Computed values

We ran a collision-limit estimate on r2SCAN-D4//PBE0-D3(BJ) on the gas-phase reaction ScCl2(OtBu) → ScCl2 + OtBu (remark: not checked against measurements) and found that its log10(k∞,max/s⁻¹) at 200 °C is -35.0, its log10(k∞,max/s⁻¹) at 300 °C is -25.7 and its log10(k∞,max/s⁻¹) at 400 °C is -19.1. When the gas-phase reaction [BaCl2]2 → 2 BaCl2 is calculated with a collision-limit estimate on ωB97M(2)//PBE0-D3(BJ) (remark: not checked against measurements), the log10(k∞,max/s⁻¹) at 200 °C is -7.3, the log10(k∞,max/s⁻¹) at 300 °C is -2.8 and the log10(k∞,max/s⁻¹) at 400 °C is 0.4.